Simulation summary

DFT (PBE) run on yttrium aluminum nitride YAl3N4 [Cmmm], biaxially strained by +1.5% in the (001) plane finished: minimum optical phonon frequency ω_min at the Γ point (imaginary modes negative) = 94.41 cm-1, ⟨ε_∞⟩ = 7.061
r2SCAN+D3(BJ) run on GaHO2, 2D slab finished: minimum optical phonon frequency ω_min at the Γ point (imaginary modes negative) = 76.91 cm-1
Stillinger-Weber (force field) run on ordered Cd0.2Hg0.8S0.8Te0.2 [R3m] finished: minimum optical phonon frequency ω_min at the Γ point (imaginary modes negative) = 29.02 cm-1
DFT (PBEsol) run on rutile nickelous fluoride [P4_2/mnm], biaxially strained by -1.6% in the (001) plane finished: minimum optical phonon frequency ω_min at the Γ point (imaginary modes negative) = 52.98 cm-1
PET-MAD-S 1.6 (machine-learned potential) run on indium(II) selenide (InSe) [Pnnm] (remark: doubtful: it relaxed to a cell whose proportions differ from the given one's by over 8%) finished: minimum optical phonon frequency ω_min at the Γ point (imaginary modes negative) = 37.09 cm-1
rev-vdW-DF2 run on WMoS2Se2 [P-6m2], -2.4% biaxial strain in the (0001) plane finished: minimum optical phonon frequency ω_min at the Γ point (imaginary modes negative) = 26.14 cm-1
rVV10 run on WMoTe4 [Pmmn], -1.5% uniaxial strain along [001] finished: minimum optical phonon frequency ω_min at the Γ point (imaginary modes negative) = 21.73 cm-1
SevenNet-l3i5 (machine-learned potential) run on indium aluminum oxide InAlO3 [R-3c] finished: minimum optical phonon frequency ω_min at the Γ point (imaginary modes negative) = -151.1 cm-1
DFT-LDA run on PbZnSe2, sheet, +1.5% biaxial strain in its plane finished: minimum optical phonon frequency ω_min at the Γ point (imaginary modes negative) = 23.88 cm-1
EAM (force field) run on Ta-Au-Pd compound Ta6AuPd [Pm-3] finished: minimum optical phonon frequency ω_min at the Γ point (imaginary modes negative) = 68.99 cm-1
PET-MAD-S 1.6 (machine-learned potential) run on ordered Sn0.4Ge0.2Si0.4 [R3m] finished: minimum optical phonon frequency ω_min at the Γ point (imaginary modes negative) = 36.73 cm-1
SevenNet-l3i5 (machine-learned potential) run on MgAgZnPb [F-43m] finished: minimum optical phonon frequency ω_min at the Γ point (imaginary modes negative) = 72.87 cm-1
PET-OMat-S+D3(BJ) (machine-learned potential) run on ordered AlSe0.75S0.25 [P3m1] finished: minimum optical phonon frequency ω_min at the Γ point (imaginary modes negative) = 10.63 cm-1
r2SCAN+D4 run on La2O3 [P-3m1] finished: minimum optical phonon frequency ω_min at the Γ point (imaginary modes negative) = 103.6 cm-1
SevenNet-0 (machine-learned potential) run on cobalt nickel silicide CoNiSi4 [P4/mmm], biaxially strained by -3% in the (001) plane finished: minimum optical phonon frequency ω_min at the Γ point (imaginary modes negative) = 113.0 cm-1
DFT (PBE) run on Ba2ScTaO6 [P4/mmm], -2.4% biaxial strain in the (001) plane finished: minimum optical phonon frequency ω_min at the Γ point (imaginary modes negative) = 83.39 cm-1
PET-OMAD-S (machine-learned potential) run on GaB2N2P [P3m1] finished: minimum optical phonon frequency ω_min at the Γ point (imaginary modes negative) = 164.7 cm-1
DFT (PBEsol) run on bismuth orthoniobate (BiNbO4) [Cmmm] finished: minimum optical phonon frequency ω_min at the Γ point (imaginary modes negative) = -172.2 cm-1, ⟨ε_∞⟩ = 7.918
r2SCAN meta-GGA run on chalcopyrite cadmium silicon diarsenide finished: minimum optical phonon frequency ω_min at the Γ point (imaginary modes negative) = 51.04 cm-1
r2SCAN meta-GGA run on molybdenum monophosphide (MoP) [P-6m2], biaxially strained by -1% in the (10-10) plane finished: minimum optical phonon frequency ω_min at the Γ point (imaginary modes negative) = 406.0 cm-1
PBE+D3(BJ) run on tungsten(IV) sulfide (WS2) [P6_3/mmc], biaxially strained by -1.5% in the (0001) plane finished: minimum optical phonon frequency ω_min at the Γ point (imaginary modes negative) = 30.70 cm-1, ⟨ε_∞⟩ = 11.53; vs experiment: unstrained WS2 (3R, R3m): electronic permittivity 6.8 (along c, 77 K, derived from reflectance at 0.83 um, liquid-nitrogen temperature)
DFT (PBE) run on ordered Ti0.5Hf0.5Si [Pmmm] finished: minimum optical phonon frequency ω_min at the Γ point (imaginary modes negative) = 42.85 cm-1
MACE-MPA-0 (machine-learned potential) run on Ta4CoNi3Si4 [Pm] finished: minimum optical phonon frequency ω_min at the Γ point (imaginary modes negative) = 86.41 cm-1
DFT (PBE) run on indium scandium aluminum oxide InScAl2O6 [P2_1/c], biaxially strained by -0.5% in the (001) plane finished: minimum optical phonon frequency ω_min at the Γ point (imaginary modes negative) = -88.34 cm-1
r2SCAN meta-GGA run on cubic tungstia finished: minimum optical phonon frequency ω_min at the Γ point (imaginary modes negative) = -274.9 cm-1
SevenNet-0 (machine-learned potential) run on Ag-Cu-Ni compound AgCu2Ni [F-43m] finished: minimum optical phonon frequency ω_min at the Γ point (imaginary modes negative) = 135.7 cm-1
SevenNet-0 (machine-learned potential) run on scheelite-type hafnium germanate finished: minimum optical phonon frequency ω_min at the Γ point (imaginary modes negative) = 121.6 cm-1
SevenNet-0 (machine-learned potential) run on Ta-Ti-W compound TaTiW2 [F-43m] finished: minimum optical phonon frequency ω_min at the Γ point (imaginary modes negative) = 81.64 cm-1
DFT (PBEsol) run on smithsonite (zinc(II) carbonate), -1.2% [0001] uniaxial strain finished: minimum optical phonon frequency ω_min at the Γ point (imaginary modes negative) = 148.7 cm-1, ⟨ε_∞⟩ = 3.496, n_∞ (orientational average) = 1.870, extraordinary minus ordinary refractive index = -0.261; vs experiment: unstrained ZnCO3 (R-3c): refractive index 1.7; unstrained ZnCO3 (smithsonite, R-3c): size of the birefringence 0.23 (at 589 nm)
MACE-MPA-0 (machine-learned potential) run on AgBP2S6, 2D slab finished: minimum optical phonon frequency ω_min at the Γ point (imaginary modes negative) = 27.84 cm-1
SCAN run on Ge5C3 [P-43m] finished: minimum optical phonon frequency ω_min at the Γ point (imaginary modes negative) = 142.9 cm-1
PET-MAD-S 1.6+D3(BJ) (machine-learned potential) run on indium gallium tungsten oxide In3Ga3WO12 [R3] finished: minimum optical phonon frequency ω_min at the Γ point (imaginary modes negative) = 82.36 cm-1